DFT results

BeZr (space group No. 12) | PET-OMAD-S (machine-learned potential) (remark: doubtful: the cell and its end members may not have kept one structure) | energy of mixing from Be and Zr in the P63/mmc structure: 27.61 meV/atom